Computed values

Formula, Case, Functional, Remark, Result
OH-terminated amorphous SiO2 (4.1 OH nm⁻²), "etch step (*O)SiF3 + COF2(g) → *OCOF + SiF4(g) (COF2 breaking the last Si-O back bond; once the site has reacted with 2 HF), initial coordination shell of the reacting Si: 3 F at 1.56, 1.57 and 1.57 Å plus 1 O at 1.60 Å, scissile bond 1.60 Å, supercell area 1.45 nm²", HSE06-D3(BJ)//r2SCAN+rVV10 with a CCSD(T) cluster correction, "not checked against measurements; a better way to the gas may need less; one patch of a glass that a learned potential made; one site of one small amorphous model; the surface is metastable, as it has a lower form", energy required to desorb the volatile reaction product 0.29 eV
(2×1)-reconstructed Si(100) carrying one F on every dimer atom, "etch step (*Si)2(*SiF)Si• + Cl2(g) → (*Si)2(*SiF)SiCl + Cl(g) (the dangling bond taking Cl from Cl2), 1.18 nm² slab cell", rev-vdW-DF2//r2SCAN+rVV10, not checked against measurements; other bonds change too; the path was followed in a higher electronic state, desorption energy of the gaseous reaction product 1.84 eV